| Formula | Space group | Case | Theory | Result |
|---|---|---|---|---|
| InSbS2 | R-3m, no. 166 | - | AM05 | electronic density of states near the Fermi level (within about 0.4 eV) 0.175 states/eV per atom |
| SrYPd2 | Pm | - | MS0 | electronic density of states near the Fermi level (within about 0.4 eV) 0.505 states/eV per atom |
| Ir3Co | Pmmm | neutral Co-on-Ir antisite (next to 2 Co and 10 Ir), 32-atom cell | r²SCAN+rVV10 | electronic density of states near the Fermi level (within about 0.4 eV) 0.986 states/eV per atom; spin polarization near EF -12.39 %; total magnetic moment per cell 18.59 μ_B; largest local spin magnetic moment μ_spin 1.994 μ_B |
| WAlO4 | Pmmm | - | r²SCAN | electronic density of states near the Fermi level (within about 0.4 eV) 0.192 states/eV per atom |